Computed values

1. OH-terminated amorphous HfO2 (6.7 OH nm⁻²), reaction AlMe3 → AlMe2* + Me* (AlMe3 = trimethylaluminium), 1.19 nm² cell: optB88-vdW//r2SCAN+rVV10 (remark: not checked against measurements; one patch of a glass that a learned potential made) ΔE_rxn (separated reactants → adsorbed products) -1.60 eV
2. otherwise H-covered AlN(0001), reaction C2H5* → C2H5(g) (desorption of a radical) at a surface Al atom, H on three top atoms in four, a neighbouring Al bears H, 1.00 nm² cell: RPBE//r2SCAN+rVV10 (remark: not checked against measurements) desorption energy 2.84 eV
3. Cu interstitial in a-GeSe, charge +1, mean over cells: r2SCAN+rVV10 on r2SCAN geometries (remark: not checked against measurements; a learned potential made the glass) migration barrier over 10 Å from the lowest-energy site 0.75 eV
4. gaseous Si(OMe)3(OPh)⁺, doublet, cation of: trimethoxy(phenoxy)silane: ωB97X-D3(BJ) zero-point vibrational energy 6.144 eV
5. wurtzite-type GaN with indium substituted on 8.33% of the cation sites, stress-free, one quasi-random Ga44In4N48 cell, single domain: r²SCAN (remark: not checked against measurements) elastic constant C11 344 GPa, elastic constant C12 130 GPa, elastic constant C13 95 GPa, elastic constant C33 377 GPa, elastic constant C44 92 GPa
6. the gas-phase reaction P(NiPr2)3 → PH(NiPr2)2 + iPrN=CMe2: r2SCAN-D4//PBE0-D3(BJ) (remark: not checked against measurements) ΔrH(298 K) 48.2 kJ/mol
7. gas-phase reaction Si(CH3)3(NHSi(CH3)3) + Si(OH)(CH3)(OSiH3)2 → Si(CH3)(OSiH3)2(OSi(CH3)3) + Si(CH3)3(NH2), second reactant: a molecular model of a silanol beside a methyl; surface modeled: a low-k organosilicate: ωB97M-V//ωB97X-D3(BJ) (remark: not checked against measurements) enthalpy of the singlet transition state relative to the separated reactants at 298 K 57.5 kJ/mol
8. wurtzite gallium nitride, gallium-site iron next to a nitrogen vacancy defect (FeGa–VN), charge +2, spin 2, about Cs symmetry, nucleus: Fe with 3 N at 1.93 Å, part of the defect and with the most spin: PBEsol on HSE06 geometries Voronoi spin population of the atom 3.512 electrons